Computed values

Q: What does HSE06 give for antisite Tb on the Ta sublattice (Tb_Ta) in fergusonite TaTbO4 (remark: further charges may be stable; 4f levels left out)?
A: The charge-state transition level (0/-1) referenced to the VBM is 0.75 eV, the charge-state transition level (0/-1) under the CBM is 4.96 eV, the charge-state transition level (-1/-2) referenced to the VBM is 1.30 eV and the charge-state transition level (-1/-2) under the CBM is 4.40 eV.

Q: What does r2SCAN+rVV10 with HSE06 band edges give for Sb at the Sn position (Sb_Sn) in stannite SnCdCu2Te4 (in the growth that favours it most)?
A: The formation energy at the VBM for charge state +1 is 0.40 eV, the formation energy at the VBM for charge state 0 is 0.76 eV and the formation energy at the VBM for charge state -1 is 1.52 eV.

Q: What does r2SCAN+rVV10 give for PbS2O3 (Pbca, no. 61)?
A: The monolayer electron affinity is 2.42 eV, the monolayer thickness excluding van der Waals radii is 6.71 angstrom, the basal spacing of the crystal is 8.03 angstrom and the shortest interlayer contact is 3.08 angstrom.

Q: What does r2SCAN+rVV10 with HSE06 band edges give for Al on Sb's site in orthorhombic Sb2Se3 (Pnma) (site 4c at 0.25 0.25 0.44) (remark: further charges may be stable; The perfect crystal gains by a distortion that a defect or a carrier set off in another calculation, so it is probably unstable at 0 K, and these numbers are for the undistorted form)?
A: The charge-state transition level (0/-1) referenced to the VBM is 0.86 eV, the charge-state transition level (0/-1) under the CBM is 0.03 eV, the charge-state transition level (-1/-2) referenced to the VBM is 0.86 eV and the charge-state transition level (-1/-2) under the CBM is 0.03 eV.

Task: estimate the HSE06 result for a (101) slab of BiAgF4 (P4/mmm, no. 123) (outermost layer F, subsurface F and AgBi, from the bulk band edges).
Answer: electron affinity χ 3.8 eV

Task: estimate the DD-RSH-CAM result for antisite S on the W sublattice (S_W) in ordered W0.5Mo0.5S2 (Amm2, no. 38).
Answer: charge-state transition level (0/-1) referenced to the VBM 0.69 eV, charge-state transition level (0/-1) under the CBM 0.88 eV, charge-state transition level (-1/-2) referenced to the VBM 1.38 eV and charge-state transition level (-1/-2) under the CBM 0.20 eV

Q: What does HSE06 give for an Al-site vacancy neighboring a N-site vacancy (V_Al–V_N) in wurtzite AlN (remark: at or just beyond a band edge in HSE06)?
A: The charge-state transition level (-2/-3) referenced to the VBM is 5.89 eV and the charge-state transition level (-2/-3) under the CBM is -0.29 eV.

Task: estimate the r2SCAN result for a random substitutional alloy of Sr3V1.5P0.5O8 (R-3m, no. 166).
Answer: alloy formation energy relative to the end members 1.9 meV per atom, Ω (regular solution model) 0.066 eV per shared site, mass per unit volume 4.49 g/cc and relative volume deviation from Vegard's law 0.1 %

Q: What does HSE06 give for a (112) slab of NiSeO4 (Cmcm, no. 63) (outermost layer O, subsurface O, from the bulk band edges)?
A: The electron affinity χ is 4.8 eV.

Q: What does r2SCAN+rVV10 with HSE06 band edges give for Br at the Se position (Br_Se) in ordered Sr0.5Ca0.5Se (P4/nmm, no. 129) (site 2c at 0.25 0.25 0.38, in the growth that favours it most) (remark: further charges may be stable)?
A: The defect formation energy at mid-gap is -1.29 eV.

Q: What does r2SCAN with HSE06 band edges give for Si at the As position (Si_As) in scheelite-type LaAsO4 (in the growth that favours it most)?
A: The formation energy at the VBM for charge state +2 is 0.11 eV, the formation energy at the VBM for charge state 0 is 1.52 eV and the formation energy at the VBM for charge state -1 is 3.20 eV.

Task: estimate the r2SCAN result for a (10-11) slab of NiAs-type TiAs (outermost layer a half layer of Ti, subsurface As).
Answer: mean tensile surface stress (τ11 + τ22)/2 -0.2 N/m

Task: estimate the r2SCAN result for a neutral O-site vacancy (V_O) in LaRbO2 (R-3m, no. 166) (O-rich).
Answer: defect formation energy (no ionic relaxation) 7.00 eV and net moment change 0.0 μ_B

Task: estimate the r2SCAN result for a (010) slab of Ga3Hf2 (Fdd2, no. 43) (outermost layer a half layer of Ga, subsurface Hf).
Answer: workfunction 4.1 eV

Task: estimate the HSE06 result for a (010) slab of TaRhSr4O8 (Cmmm, no. 65) (outermost layer 2 O, subsurface 2 Sr, from the bulk band edges).
Answer: ionization potential (IP) 3.8 eV

Q: What does r2SCAN give for the (010) surface of Sr4Ca3Sn3N2 (Cmmm) (ending in Sn over Sr)?
A: The surface energy γ is 0.7 J m⁻².

Q: What does HSE06 give for Mg on La's site in pyrochlore La2Hf2O7 (Fd-3m) (remark: further charges may be stable)?
A: The charge-state transition level (+1/-1) referenced to the VBM is 0.70 eV and the charge-state transition level (+1/-1) under the CBM is 5.28 eV.

Task: estimate the DD-RSH-CAM result for a Zn-site vacancy (V_Zn) in ZnSiAsP (I212121, no. 24) (remark: further charges may be stable).
Answer: charge-state transition level (+2/-2) referenced to the VBM 0.32 eV and charge-state transition level (+2/-2) under the CBM 1.53 eV

Q: What does r2SCAN give for a neutral Sc vacancy in ScCoB4 (Pbam) (Sc-rich)?
A: The defect formation energy (no ionic relaxation) is 4.87 eV and the net moment change is 0.0 μ_B.

Q: What does r2SCAN with HSE06 band edges give for an O self-interstitial (O_i) in ZrPtBa2O6 (Fm-3m, no. 225) (remark: further charges may be stable)?
A: The number of unpaired electrons in the 0 charge state is 0.00, the number of unpaired electrons in the -1 charge state is 1 and the number of unpaired electrons in the -2 charge state is 0.00.

Q: What does r2SCAN give for a (001) slab of Nb5SrSe8 (C2/m, no. 12) (outermost layer Se, subsurface Se and Se)?
A: The workfunction is 5.3 eV.

Q: What does r2SCAN+rVV10 give for TiUSe4 (P2/m, no. 10)?
A: The local magnetic moment on U is 1.85 μ_B and the local magnetic moment on Ti is 0.22 μ_B.

Q: What does r2SCAN+rVV10 give for a (100) slab of NbOI2 (C2, no. 5) (outermost layer I, subsurface I and Nb2O2, from the bulk band edges)?
A: The ionization potential (IP) is 5.5 eV.

Q: What does r2SCAN+rVV10 give for the (10-14) surface of MgHgSe2 (R3m) (ending in half a plane of MgHg over Se, from the bulk band edges)?
A: The electron affinity χ is 5.5 eV.

Q: What does HSE06 give for a (10-1) slab of Sn2O3 (C2/m, no. 12) (outermost layer O, subsurface SnO, from the bulk band edges)?
A: The electron affinity χ is 3.6 eV.

Task: estimate the r2SCAN with HSE06 band edges result for N at the O position (N_O) in YSeO3F (P21/m, no. 11) (site 2e at 0.08 0.25 0.48).
Answer: zero-phonon line (ZPL) for electron capture at q = 0 3.13 eV, relaxation energy for electron capture in charge state 0 0.92 eV, ⟨ħω⟩ (e⁻ capture, initial q = 0) 63 meV, Huang–Rhys factor (lower bound) for electron capture in the 0 charge state 14.7, classical energy barrier to non-radiative electron capture by the defect in charge state 0 1.31 eV and emission peak energy for radiative electron capture in charge state 0 2.20 eV

Q: What does r2SCAN give for a (111) slab of Al10Co2Y (Cmcm, no. 63) (outermost layer Al, subsurface Al, Al and Al)?
A: The workfunction is 4.3 eV.

Task: estimate the r2SCAN+rVV10 with HSE06 band edges result for a Mo-site vacancy (V_Mo) in ordered MoSe0.5S1.5 (P3m1, no. 156) (site 1b at 1/3 2/3 0.49).
Answer: number of unpaired electrons in the +1 charge state 1

Q: What does r2SCAN+rVV10 give for KCl5 (Cm, no. 8)?
A: The energy above the convex hull is 36 meV per atom, the cohesive energy Ec is 2.13 eV per atom and the mass per unit volume is 2.05 g/cc.

Task: estimate the DD-RSH-CAM result for a Cu-site vacancy (V_Cu) in SnCuTb3S7 (P63, no. 173) (remark: 4f levels left out).
Answer: charge-state transition level (+1/-1) referenced to the VBM 0.81 eV and charge-state transition level (+1/-1) under the CBM 2.15 eV

Task: estimate the PBE0 result for Al at the Ge position neighboring Al at the Ge position (Al_Ge–Al_Ge) in rutile GeO2 (P42/mnm, no. 136).
Answer: charge-state transition level (0/-1) referenced to the VBM 0.64 eV and charge-state transition level (-1/-2) referenced to the VBM 1.25 eV

Task: estimate the r2SCAN result for Sc4As3Se (Cmmm).
Answer: nearest-neighbour Sc–As distance 2.69 angstrom and nearest-neighbour Sc–Se distance 2.77 angstrom